Calculated properties

* β-ZrF4(100) with one extra ZrF4 unit, reaction Zr(OCH3)* + F* + CH3OH(g) → Zr(OCH3)2* + HF(g) at the added Zr atom (originally bonded to 6 F), 1.54 nm² cell: RPBE//r²SCAN+rVV10 (remark: not checked against measurements; a state may be metastable) reaction energy of the ligand's uptake 0.27 eV